PET-MAD-S 1.6 (machine-learned potential) gives Zr2TiZn3 (P4/mmm) a polycrystalline shear modulus in the Voigt-Reuss-Hill approximation of 27.48 GPa, a Hill-averaged Young's modulus of 76.05 GPa, an elastic stiffness coefficient c11 of 122.4 GPa, an elastic stiffness coefficient c12 of 102.1 GPa, an elastic stiffness coefficient c13 of 102.4 GPa and an elastic stiffness coefficient c33 of 124.6 GPa.

DFT-LDA predicts that the (110) surface of Si (Ia-3) (7.0 Å film, hydrogen-capped) has an E_vac − E_CBM of 3.79 eV.